Computed values

Q: What does PBEsol with spin–orbit coupling + Landauer transport give for Zn at the Σ5 (310)[001] symmetric tilt grain boundary in bcc W (substituting for W, 1.26 solute atoms per nm²) (remark: the same calculation in r2SCAN missed its lab check on pure metals' clean boundaries; may not be converged)?
A: The solute-induced increase in specific grain boundary resistance is 0.21 fΩ m², the area-normalized resistance is 1.45 fΩ m², the electron reflection coefficient R (mean) is 53.9 % and the ballistic Landauer conductance per unit area is 0.3716 ×10¹⁵ S/m².